Computed values

Calculations on orthorhombic NiGe (space group Pnma) (-1% biaxial strain in the (001) plane) with WC yield a D(E) averaged from about 0.2 eV below to about 0.2 eV above EF of 0.314 states/eV per atom.

With PET-OMAD-S (machine-learned potential), we obtain for Hf3CN2 (space group C2/m) (C2/m order with 44% unlike pairs) a cell volume per atom of 11.7 Å3/atom.

Calculations on Zr2N2O (space group I4/mmm) with DFT (PBEsol) (remark: doubtful) yield a hole effective mass (harmonic mean over directions) of 0.655 m0.

Calculations on alpha-CsCl (space group Pm-3m) (+1.5% biaxial strain in the (001) plane) with PET-OMat-S (machine-learned potential) yield an energy relative to the unstrained structure of 1.845 meV/atom and a mean in-plane stress σ∥ (positive = tensile) of 0.516 GPa.

With DFT (PBE), we obtain for CuIn4GaS8 (space group F-43m) ((111) biaxial strain, ε = +2%) a length of lattice vector a of 10.79 Å, a crystallographic density Dx of 4.489 g/cm^3, an average nearest-neighbor distance ⟨dNN⟩ of 2.452 Å, a shortest Cu–X distance (X in the first shell) of 2.345 Å, a maximum first-shell bond length around copper of 2.384 Å and an out-of-plane strain normal to (111) of -1.399 %.

With PET-MAD-S 1.6 (machine-learned potential), we obtain for ScGaTe2H2 (space group Pmm2) a softest optical mode frequency at q = 0 (negative if unstable) of -68.55 cm^-1.

Calculations on Rb3TiF7 (space group P4/mbm) with HSE06 hybrid DFT yield a computed band gap of 4.97 eV.

With PET-OMat-S (machine-learned potential), we obtain for W3MoGeSi7 (space group Pm) ((010) biaxial strain, ε = -3%) a cell volume per atom of 13.2 Å3/atom.

With DFT (PBEsol), we obtain for Co3NiFe8 (space group Pm-3m) a D(E) averaged from about 0.4 eV below to about 0.4 eV above EF of 0.887 states/eV per atom, a spin polarisation near the Fermi level of -53.39 %, a Voigt–Reuss–Hill shear modulus of 22.30 GPa, a Young's modulus E in the Hill approximation of 64.06 GPa, a single-crystal elastic constant C11 of 209.5 GPa and a single-crystal elastic constant C12 of 147.1 GPa.

Calculations on Au2HgSiTe4 (space group I-42m) with SevenNet-0 (machine-learned potential) yield an enthalpy of formation of -0.14 eV per atom.

With LAK, we obtain for spinel CdIn2O4 a conduction-band effective mass of 0.21 m0.

Calculations on Sr2MgWO6 (space group I4/m) (-2.4% biaxial strain in the (001) plane) with DFT (PBE) yield an out-of-plane strain normal to (001) of 2.090 %.

Calculations on FePtAuNi (space group Pmmm) (at 2 GPa) with DFT (PBE) yield a length of lattice vector a of 3.698 Å, a b of 3.829 Å, a unit-cell edge length c of 3.973 Å, a crystallographic density Dx of 14.95 g/cm^3, an average nearest-neighbor distance ⟨dNN⟩ of 2.662 Å and a shortest Ni–X distance (X in the first shell) of 2.662 Å.

With DFT (PBEsol), we obtain for MgCdZnO3 (space group Cm) a K0 of 121 GPa.

Calculations on an isolated sheet of WMoS2Te2 (+2% in-plane biaxial strain) with vdW-DF-cx yield a CBM depth below vacuum of 4.21 eV.

When Na3Sb (hexagonal, Na3As type, P63/mmc) is measured, the band gap is 1.1 eV (n-type). With GLLB-SC, we obtain for Na3As-type Na3Sb ((11-20) biaxial strain, ε = -1.2%) a computed direct band gap of 1.978 eV.

Calculations on MnPtSe2 (space group P-3m1) with DFT (PBE) (remark: doubtful) yield a crystallographic density Dx of 9.057 g/cm^3.

Calculations on GeBi2Se2Te2 (space group R3m) with PET-MAD-S 1.6 (machine-learned potential) yield a cell volume per atom of 28.9 Å3/atom.

With DFT-LDA, we obtain for BaMg2P2 (space group P-3m1) a hole effective mass (harmonic mean over directions) of 0.331 m0.

Calculations on CoCu (space group P-6m2) (+1.6% uniaxial strain along [11-20]) with DFT (PBEsol) yield a magnetization M of 0.83 μB per atom.

Calculations on Sr3VMnO8 (space group R3m) (+3% biaxial strain in the (0001) plane) with HSE06 hybrid DFT yield a highest spin moment of any atom of 1.790 μB.

With PET-OMat-S+D3(BJ) (machine-learned potential), we obtain for LiSbS2 (space group R-3m) a cell volume per atom of 19.5 Å3/atom.

Calculations on TiPdSi2 (space group Pmn21) with DFT (PBE) (remark: doubtful: it includes the strain energy of another functional's geometry) yield an enthalpy of formation of -0.50 eV per atom.

Calculations on L10 PdZn (space group P4/mmm) (under uniaxial strain of +1% in the [100] direction) with DFT (PBE) yield a D(E) averaged from about 0.2 eV below to about 0.2 eV above EF of 0.236 states/eV per atom, an average band velocity magnitude at EF of 10.06 10⁵ m/s, an energy relative to the unstrained structure of 0.626 meV/atom and an axial stress under uniaxial loading (tensile positive) of 1.286 GPa.

Calculations on Ba2ZrNbO6 (space group P4/mmm) with AM05 yield a D(E) averaged from about 0.2 eV below to about 0.2 eV above EF of 0.211 states/eV per atom.

In the lab, TaS2 (hexagonal) shows a density of 6.86 g/cm³ (298 K). Calculations on TaS2 (space group Pa-3) with DFT-LDA yield a crystallographic density Dx of 7.656 g/cm^3, an average nearest-neighbor distance ⟨dNN⟩ of 2.448 Å, a length of lattice vector a of 5.968 Å and a mean bond length between the S site and its 3 nearest neighbours of 2.448 Å.

Calculations on GeSi2C2Sn (space group Cm) (under uniaxial strain of +1% in the [010] direction) with r2SCAN meta-GGA yield a D(E) averaged from about 0.2 eV below to about 0.2 eV above EF of 0.034 states/eV per atom, an energy relative to the unstrained structure of 0.912 meV/atom and an axial stress under uniaxial loading (tensile positive) of 2.047 GPa.

With RPBE, we obtain for AgAl (space group Pmmn) ((010) biaxial strain, ε = +2.4%) a density of states at the Fermi level of 0.262 states/eV per atom, an energy relative to the unstrained structure of 4.507 meV/atom and a mean in-plane stress σ∥ (positive = tensile) of 1.536 GPa.

Calculations on HgBiO2 (space group P63/mmc) with SevenNet-l3i5 (machine-learned potential) yield a cell volume per atom of 20.3 Å3/atom.

Calculations on SiWO5 (space group I4mm) (at 8 GPa) with DFT (PBEsol) yield a cell volume per atom of 14.0 Å3/atom.

With DFT (PBEsol), we obtain for half-Heusler ZrCoBi (under uniaxial strain of -1% in the [001] direction) a computed direct band gap of 1.720 eV.

With DFT (PBEsol), we obtain for tetragonal PbTiO3 (space group P4mm) (-3% biaxial strain in the (001) plane) an out-of-plane strain normal to (001) of 10.54 %.